Q: What does DFT-r2SCAN give for monoclinic Mg6Ga2Al (No. 12)?
A: The interband ε2 (3 eV) is 6.1 and the interband ε2 (5 eV) is 1.2.

Q: What does r²SCAN+rVV10 give for tetragonal CsCdBi (No. 129)?
A: The interband ε2 (0.5 eV) is 0.84, the interband ε2 (0.75 eV) is 1.7, the interband ε2 (1 eV) is 2.4, the interband ε2 (1.25 eV) is 3.8, the interband ε2 (1.5 eV) is 6.0 and the interband ε2 (2 eV) is 8.2.